Simulation summary

Compound & Symmetry & System & Functional & Energy relative to the unstrained cell [meV/atom] & Uniaxial stress, positive in tension [GPa] \\
\hline
O6 Se1 Te1 & R-3 & uniaxial [0001] strain of -1.2% & r2SCAN & 1.230 & -3.104 \\